First-principles data

Experimentally, MnGe (B20, P213) has a saturation moment per atom of 0.95 μB (in a saturating field, 5 K, approximate; field-induced technical saturation above about 13 T, helimagnet, magnetization curves).
Q: What does HISS give for MnGe (space group P6/mmm, no. 191)?
A: The magnetic moment is 1.48 μB per atom.

Q: What does HSE06 give for Zr4CoIrPt2Cu4Al4 (space group I-42m, no. 121)?
A: The computed band gap is 0.00 eV.

Task: estimate the HSE06 result for Ba3Au4 (space group R-3, no. 148).
Answer: density of states within about 0.4 eV of the Fermi level 0.495 states/eV per atom

Q: What does GGA-PBEsol give for the (10-10) face of MgYNi2Si2 (space group P-3m1, no. 164) (10.5 Å film)?
A: The computed band gap is 0.00 eV.

Q: What does MS1 give for the (110) face of YSc8 (space group I4/mmm, no. 139) (6.9 Å film)?
A: The work function is 2.82 eV.

Q: What does r²SCAN give for the (110) face of Sr2Sn2Bi (space group Cmmm, no. 65) (13.1 Å film)?
A: The surface energy is 0.54 J/m².

Q: What does SOGGA give for the (001) face of Sc5TiIn6 (space group Immm, no. 71) (6.6 Å film)?
A: The density of states within about 0.2 eV of the Fermi level is 1.131 states/eV per atom, the spin polarisation near the Fermi level is 13.09 % and the largest spin moment on one atom is 0.932 μB.

Q: What does mBEEF give for a neutral magnesium-site vacancy (site 3 of 5) in Mg14InSn (space group P4/mmm, no. 123) (32-atom cell, from the pure elements) (remark: doubtful: it includes the strain energy of another functional's geometry)?
A: The formation energy is 0.66 eV.

Q: What does r2SCAN+D4 give for Zn3Se2Te (space group Cc, no. 9)?
A: The hole mass (harmonic mean over directions) is 0.303 m_e.

Q: What does GGA-PBEsol give for Y2HfRh2 (space group P4/mbm) (remark: without LO-TO splitting)?
A: The highest zone-center phonon is 189 cm⁻¹.

Task: estimate the r2SCAN+SOC result for the (10-11) face of Ru4Ir (space group R-3m, no. 166) (6.9 Å film).
Answer: density of states within about 0.2 eV of the Fermi level 1.280 states/eV per atom

Task: estimate the BEEF-vdW result for the (11-20) face of Y3PS2 (space group P-3m1, no. 164) (7.8 Å film).
Answer: computed band gap 0.00 eV

Q: What does r²SCAN give for Sr2Au3ZnGa4 (space group P-4m2)?
A: The density of states within about 0.4 eV of the Fermi level is 0.426 states/eV per atom.

Q: What does LDA give for beta-NaS (space group P63/mmc)?
A: The electron effective mass is 0.48 electron masses.

Q: What does r2SCAN+SOC give for IrRhNiAl3 (space group P3m1, no. 156)?
A: The density of states within about 0.4 eV of the Fermi level is 0.479 states/eV per atom.

Q: What does r²SCAN give for barium-site rubidium in Ba2CuN2 (space group I4/mmm, no. 139) (1 in 10)?
A: The substitution energy is 2.34 eV.